Simulation summary

Sr2SnH8 in C2/m, No. 12 by DFT (LDA) → computed band gap 1.92 eV
CsAs4N3O6 in P6/mmm, +5.4% shear strain between [1-100] and [11-20] by CAM-B3LYP → computed band gap 6.79 eV
YIn3C3 in P63/mmc, No. 194 by GW (G0W0 from r²SCAN) → computed band gap 0.95 eV
GeSi3C3Sn in P3m1, No. 156 by M06-SX → computed band gap 0.00 eV
Y3SnN in Pm-3m, No. 221 by DFT-r2SCAN → computed band gap 0.00 eV
Ta5WNb6 in Immm, No. 71 by DFT-HSE06 → computed band gap 0.00 eV
LiNaPb2Cl6 in R3, R3 order with 12% unlike pairs by PBE0 → computed band gap 5.07 eV
Ti6CuTe2 in P-62m, No. 189 by DFT-HSE06 → computed band gap 0.00 eV